Simulation summary

harmonic transition-state theory on r2SCAN+rVV10//rev-vdW-DF2 run on elementary step HCN* → CH* + N* on F-covered Ru(0001) with 7.9 preadsorbed F atoms per nm², A = 1.02 nm² (remark: the same calculation in rev-vdW-DF2 missed its lab check on clean surfaces' barriers; the layer rearranges into a higher form than its reference, and a lower one may exist; the barrier may be too low, as DFT didn't follow the whole path) finished: 200 °C forward rate constant, log10(k/s⁻¹) = 3.6, 300 °C forward rate constant, log10(k/s⁻¹) = 5.1, 400 °C forward rate constant, log10(k/s⁻¹) = 6.2, lg(k_rev/s⁻¹) at 300 °C, site-normalised, unit coverages = -6.5
harmonic transition-state theory on RPBE//rev-vdW-DF2 run on loss of one H atom from adsorbed CNH2 to the N/Ti-terminated TiN(100) surface, leaving CNH* and H* finished: 200 °C forward rate constant, log10(k/s⁻¹) = 3.7, 300 °C forward rate constant, log10(k/s⁻¹) = 5.3, 400 °C forward rate constant, log10(k/s⁻¹) = 6.5, lg(k_rev/s⁻¹) at 300 °C, site-normalised, unit coverages = 6.2
harmonic transition-state theory on optB88-vdW//rev-vdW-DF2 run on dissociation of adsorbed Al(CH3CH(CH2)CH3)F2 into adsorbed Al(CH3CH(CH2)CH3)F and F on Al/Ir-terminated IrAl(110) (remark: the same calculation in rev-vdW-DF2 missed its lab check on barriers) finished: 200 °C forward rate constant, log10(k/s⁻¹) = 5.0, 300 °C forward rate constant, log10(k/s⁻¹) = 6.4, 400 °C forward rate constant, log10(k/s⁻¹) = 7.5, lg(k_rev/s⁻¹) at 300 °C, site-normalised, unit coverages = 11.8, log10 of the reactive uptake coefficient per gas-surface collision at T = 300 °C = 0.0
harmonic transition-state theory on r2SCAN+rVV10//rev-vdW-DF2 run on elementary step CCHCHCO* + * → CHCHC* + CO* on Ir(211) (remark: the same calculation in rev-vdW-DF2 missed its lab check on barriers) finished: 200 °C forward rate constant, log10(k/s⁻¹) = 12.0, 300 °C forward rate constant, log10(k/s⁻¹) = 12.3, 400 °C forward rate constant, log10(k/s⁻¹) = 12.5, lg(k_rev/s⁻¹) at 300 °C, site-normalised, unit coverages = -2.1
harmonic transition-state theory on rev-vdW-DF2 run on the reaction AlH(CH3)2* → AlH(CH3)* + CH3* on Al/Sc-terminated Al3Sc(111) precovered with 16.4 Al per nm², 1.16 nm² cell (remark: this method missed its lab check on clean surfaces' barriers; the surface itself rearranges; the layer rearranges into a lower form than its reference; an adsorbed state may be short-lived; counts from the reactant's rearranged layer) finished: 200 °C forward rate constant, log10(k/s⁻¹) = 7.3, 300 °C forward rate constant, log10(k/s⁻¹) = 8.1, 400 °C forward rate constant, log10(k/s⁻¹) = 8.7
harmonic transition-state theory on r2SCAN+rVV10//rev-vdW-DF2 run on elementary step MoF6* → MoF5* + F* on NH-covered Mo(110) with 10.7 preadsorbed NH per nm², A = 1.12 nm² (remark: the same calculation in rev-vdW-DF2 missed its lab check on clean surfaces' barriers; DFT didn't follow the whole path; may be too fast, as any rise to the separated fragments isn't counted) finished: 200 °C forward rate constant, log10(k/s⁻¹) = 2.6, 300 °C forward rate constant, log10(k/s⁻¹) = 4.0, 400 °C forward rate constant, log10(k/s⁻¹) = 5.0
harmonic transition-state theory on rev-vdW-DF2 run on the reaction SiH4* → SiH3* + H* on Rh(111) precovered with 7.0 Cl per nm², 1.01 nm² cell (remark: this method missed its lab check on clean surfaces' barriers; an adsorbed state may be short-lived; it may split as it lands) finished: 200 °C forward rate constant, log10(k/s⁻¹) = 12.7, 300 °C forward rate constant, log10(k/s⁻¹) = 12.8, 400 °C forward rate constant, log10(k/s⁻¹) = 12.8
harmonic transition-state theory on rev-vdW-DF2 run on surface reaction TiBr4(ads) + AlI2(ads) → AlBrI2(ads) + TiBr3(ads) on Al-terminated Al3Ti(110) (remark: this method missed its lab check on barriers; the program warned about an electronic state; further bonds break past the saddle) finished: log₁₀(k_1/s⁻¹), forward step, per site with θ = 1 for each adsorbed reactant, T = 200 °C = 9.6, log₁₀(k_1/s⁻¹), forward step, per site with θ = 1 for each adsorbed reactant, T = 300 °C = 10.2, log₁₀(k_1/s⁻¹), forward step, per site with θ = 1 for each adsorbed reactant, T = 400 °C = 10.6, lg(k_rev/s⁻¹) at 300 °C, site-normalised, unit coverages = 10.8
harmonic transition-state theory on optB88-vdW//rev-vdW-DF2 run on Br atom transfer from adsorbed AlBrCl3 to the Al-terminated Al3Ta(110) surface, leaving AlCl3* (remark: the same calculation in rev-vdW-DF2 missed its lab check on barriers) finished: 200 °C forward rate constant, log10(k/s⁻¹) = 12.0, 300 °C forward rate constant, log10(k/s⁻¹) = 12.1, 400 °C forward rate constant, log10(k/s⁻¹) = 12.1, lg(k_rev/s⁻¹) at 300 °C, site-normalised, unit coverages = 9.0
harmonic transition-state theory on optB88-vdW//rev-vdW-DF2 run on elementary step CF* -> C* + F* on the W(110) surface (remark: the same calculation in rev-vdW-DF2 missed its lab check on barriers) finished: 200 °C forward rate constant, log10(k/s⁻¹) = 5.6, 300 °C forward rate constant, log10(k/s⁻¹) = 6.9, 400 °C forward rate constant, log10(k/s⁻¹) = 7.8, lg(k_rev/s⁻¹) at 300 °C, site-normalised, unit coverages = -4.9
harmonic transition-state theory on r2SCAN+rVV10//rev-vdW-DF2 run on H atom transfer from adsorbed CH3C(CH)NCH to the Si-terminated CoSi2(111) surface, leaving CH2C(CH)NCH* (remark: the same calculation in rev-vdW-DF2 missed its lab check on barriers) finished: 200 °C forward rate constant, log10(k/s⁻¹) = 4.9, 300 °C forward rate constant, log10(k/s⁻¹) = 6.2, 400 °C forward rate constant, log10(k/s⁻¹) = 7.2, lg(k_rev/s⁻¹) at 300 °C, site-normalised, unit coverages = 8.0
harmonic transition-state theory on r2SCAN+rVV10//rev-vdW-DF2 run on reaction Mo(cyclo[CCHCHCHCH])* → Mo* + cyclo[CCHCHCHCH]* on Si-terminated tetragonal MoSi2(112) (remark: the same calculation in rev-vdW-DF2 missed its lab check on barriers) finished: 200 °C forward rate constant, log10(k/s⁻¹) = -20.9, 300 °C forward rate constant, log10(k/s⁻¹) = -14.7, 400 °C forward rate constant, log10(k/s⁻¹) = -10.4, lg(k_rev/s⁻¹) at 300 °C, site-normalised, unit coverages = 4.2
harmonic transition-state theory on RPBE//rev-vdW-DF2 run on Ta(NH2)Cl3* dissociation into TaCl3* + NH2* on the nitrogen-terminated (10-11) surface of ε-TaN finished: 200 °C forward rate constant, log10(k/s⁻¹) = 9.4, 300 °C forward rate constant, log10(k/s⁻¹) = 10.1, 400 °C forward rate constant, log10(k/s⁻¹) = 10.6, lg(k_rev/s⁻¹) at 300 °C, site-normalised, unit coverages = 5.1
harmonic transition-state theory on optB88-vdW//rev-vdW-DF2 run on the reaction Si3H8* + Br* → SiH3SiH2SiH2* + HBr* on Si-terminated C49-TiSi2(021) (axes a < c < b) (remark: the same calculation in rev-vdW-DF2 missed its lab check on barriers; an adsorbate has partly split) finished: log₁₀(k_1/s⁻¹), forward step, per site with θ = 1 for each adsorbed reactant, T = 200 °C = 1.7, log₁₀(k_1/s⁻¹), forward step, per site with θ = 1 for each adsorbed reactant, T = 300 °C = 3.9, log₁₀(k_1/s⁻¹), forward step, per site with θ = 1 for each adsorbed reactant, T = 400 °C = 5.4
harmonic transition-state theory on optB88-vdW//rev-vdW-DF2 run on the reaction CH3C(CH2)N* → CH3C(CH)N* + H* on Co/Si-terminated CoSi(100) (remark: the same calculation in rev-vdW-DF2 missed its lab check on barriers) finished: 200 °C forward rate constant, log10(k/s⁻¹) = 6.8, 300 °C forward rate constant, log10(k/s⁻¹) = 7.9, 400 °C forward rate constant, log10(k/s⁻¹) = 8.6, lg(k_rev/s⁻¹) at 300 °C, site-normalised, unit coverages = 9.1
harmonic transition-state theory on rev-vdW-DF2 run on the reaction AlH(iPr-amd)* → Al(iPr-amd)* + H* on Al-terminated θ-CuAl2(001), iPr-amd: N,N'-diisopropylacetamidinate (remark: this method missed its lab check on barriers) finished: 200 °C forward rate constant, log10(k/s⁻¹) = 8.7, 300 °C forward rate constant, log10(k/s⁻¹) = 9.9, 400 °C forward rate constant, log10(k/s⁻¹) = 10.7, lg(k_rev/s⁻¹) at 300 °C, site-normalised, unit coverages = 12.5
harmonic transition-state theory on RPBE//rev-vdW-DF2 run on reaction Mo((CH3)3CN)2(N(CH3)2)(NH)* → Mo((CH3)3CN)2(N(CH3)2)* + NH* on Mo/N-terminated β-Mo2N(001) (remark: the program warned about an electronic state) finished: 200 °C forward rate constant, log10(k/s⁻¹) = 1.9, 300 °C forward rate constant, log10(k/s⁻¹) = 3.8, 400 °C forward rate constant, log10(k/s⁻¹) = 5.2, lg(k_rev/s⁻¹) at 300 °C, site-normalised, unit coverages = 3.2
harmonic transition-state theory on r2SCAN+rVV10//rev-vdW-DF2 run on the reaction Al(CH3CH(CH2)CH3)Br2* → Al(CH3CH(CH2)CH3)Br* + Br* on Al-terminated γ-TiAl(110) (remark: the same calculation in rev-vdW-DF2 missed its lab check on barriers; the slab's lower magnetic state isn't used) finished: 200 °C forward rate constant, log10(k/s⁻¹) = 11.2, 300 °C forward rate constant, log10(k/s⁻¹) = 11.5, 400 °C forward rate constant, log10(k/s⁻¹) = 11.6, lg(k_rev/s⁻¹) at 300 °C, site-normalised, unit coverages = 12.2, log10 of the reactive uptake coefficient per gas-surface collision at T = 300 °C = 0.0
harmonic transition-state theory on RPBE//rev-vdW-DF2 run on CHOH* → CH* + OH* on Al/Co-terminated CoAl(110) finished: 200 °C forward rate constant, log10(k/s⁻¹) = 12.9, 300 °C forward rate constant, log10(k/s⁻¹) = 13.0, 400 °C forward rate constant, log10(k/s⁻¹) = 13.0, lg(k_rev/s⁻¹) at 300 °C, site-normalised, unit coverages = 3.5
harmonic transition-state theory on optB88-vdW//rev-vdW-DF2 run on loss of one F atom from adsorbed CH3F to the Al/Ni-terminated NiAl(110) surface, leaving CH3* and F* (remark: the same calculation in rev-vdW-DF2 missed its lab check on barriers) finished: 200 °C forward rate constant, log10(k/s⁻¹) = 7.1, 300 °C forward rate constant, log10(k/s⁻¹) = 8.2, 400 °C forward rate constant, log10(k/s⁻¹) = 8.9, lg(k_rev/s⁻¹) at 300 °C, site-normalised, unit coverages = -1.0, log10 of the reactive uptake coefficient per gas-surface collision at T = 300 °C = -4.0
harmonic transition-state theory on optB88-vdW//rev-vdW-DF2 run on Br atom transfer from adsorbed SiBr3I to the Si-terminated TaSi2(10-12) surface, leaving SiBr2I* (remark: the same calculation in rev-vdW-DF2 missed its lab check on barriers) finished: 200 °C forward rate constant, log10(k/s⁻¹) = 8.7, 300 °C forward rate constant, log10(k/s⁻¹) = 9.4, 400 °C forward rate constant, log10(k/s⁻¹) = 9.8, lg(k_rev/s⁻¹) at 300 °C, site-normalised, unit coverages = -3.4, log10 of the reactive uptake coefficient per gas-surface collision at T = 300 °C = -2.5
harmonic transition-state theory on r2SCAN+rVV10//rev-vdW-DF2 run on reaction Hf(N(CH3)2)4* → Hf(CH3NCH2)(N(CH3)2)3* + H* on Hf/N-terminated HfN(100) (remark: the same calculation in rev-vdW-DF2 missed its lab check on barriers; the program warned about an electronic state; the barrier may be too low, as DFT didn't follow the whole path) finished: 200 °C forward rate constant, log10(k/s⁻¹) = 10.6, 300 °C forward rate constant, log10(k/s⁻¹) = 10.9, 400 °C forward rate constant, log10(k/s⁻¹) = 11.1, lg(k_rev/s⁻¹) at 300 °C, site-normalised, unit coverages = 0.8, log10 of the reactive uptake coefficient per gas-surface collision at T = 300 °C = 0.0
harmonic transition-state theory on r2SCAN+rVV10//rev-vdW-DF2 run on conversion of surface-bound SiI2N(C(CH3)(NCH(CH3)2))(CH(CH3)2) to surface-bound SiIN(C(CH3)(NCH(CH3)2))(CH(CH3)2) plus one iodine adatom on the nickel/silicon-terminated (111) face of NiSi (remark: the same calculation in rev-vdW-DF2 missed its lab check on barriers; the saddle has no imaginary mode on a rigid slab; close to its periodic image, so may depend on the cell's size) finished: 200 °C forward rate constant, log10(k/s⁻¹) = 12.2, 300 °C forward rate constant, log10(k/s⁻¹) = 12.2, 400 °C forward rate constant, log10(k/s⁻¹) = 12.3
harmonic transition-state theory on optB88-vdW//rev-vdW-DF2 run on the reaction Al(dmap)(CH3)2* → Al(dmap)(CH3)* + CH3* on Cu(111), dmap: 1-dimethylamino-2-propoxide (remark: the same calculation in rev-vdW-DF2 missed its lab check on barriers) finished: 200 °C forward rate constant, log10(k/s⁻¹) = 5.0, 300 °C forward rate constant, log10(k/s⁻¹) = 6.2, 400 °C forward rate constant, log10(k/s⁻¹) = 7.0, lg(k_rev/s⁻¹) at 300 °C, site-normalised, unit coverages = 8.2, log10 of the reactive uptake coefficient per gas-surface collision at T = 300 °C = -2.1
harmonic transition-state theory on r2SCAN+rVV10//rev-vdW-DF2 run on reaction (Cp)* → CHCHCHCHCH* on Al/Rh-terminated RhAl(110) (remark: the same calculation in rev-vdW-DF2 missed its lab check on barriers) finished: 200 °C forward rate constant, log10(k/s⁻¹) = -4.8, 300 °C forward rate constant, log10(k/s⁻¹) = -1.7, 400 °C forward rate constant, log10(k/s⁻¹) = 0.5, log10(k_rev/s⁻¹) at 300 °C = 6.5
harmonic transition-state theory on RPBE//rev-vdW-DF2 run on the reaction AlHCl* → AlCl* + H* on Co(0001) (remark: the saddle is mainly another motion than the bond's breaking) finished: 200 °C forward rate constant, log10(k/s⁻¹) = 12.5, 300 °C forward rate constant, log10(k/s⁻¹) = 12.6, 400 °C forward rate constant, log10(k/s⁻¹) = 12.6, lg(k_rev/s⁻¹) at 300 °C, site-normalised, unit coverages = 4.2